Calculations on a neutral Pd vacancy defect in intermetallic VPdNi$_6$ [P4/mmm, No. 123] (supercell size: 32 atoms, reference: pure elements) with PET-OMat-S (machine-learned potential) yield a formation energy of 1.4 eV. With LDA, we obtain for neutral antisite Zr on the Na sublattice in sodium hexafluorozirconate [P$\bar{3}$1m, No. 162] (supercell size: 27 atoms, reference: pure elements) (remark: doubtful: it includes the strain energy of another functional's geometry) a formation energy of 4.7 eV. With GGA-PBEsol, we obtain for a neutral Al vacancy defect in MgZr$_3$Pt$_2$PdAl$_2$ [Cm, No. 8] (supercell size: 27 atoms, reference: pure elements) a formation energy of 2.5 eV. Calculations on a neutral Zr vacancy (next to 11 Zr) in YZr11 [P6/mmm] (36-atom cell, Zr-rich) with HSE (remark: doubtful: it includes the strain energy of another functional's geometry) yield a formation energy of 1.2 eV. With N12, we obtain for a neutral Zr vacancy in Zr2SnSiTe2 [P-4m2] (24-atom cell, from the pure elements) a formation energy of 3.0 eV. With r²SCAN, we obtain for a neutral B vacancy defect in Hf$_4$BN$_3$ [Pm$\bar{3}$m, No. 221] (supercell size: 32 atoms, reference: pure elements) a formation energy of 1.2 eV. Calculations on a neutral C interstitial defect in intermetallic Ag$_7$Sn [Fm$\bar{3}$m, No. 225] (32-atom supercell, Ag-rich conditions) with MS-PBEl (remark: doubtful: it includes the strain energy of another functional's geometry) yield a formation energy of 4.0 eV. Calculations on a neutral Al-on-Ru antisite (site 2 of 3) in Ti2Ru3Ir3Al4 [Imm2] (24-atom cell, from the pure elements) with r²SCAN yield a formation energy of 1.6 eV.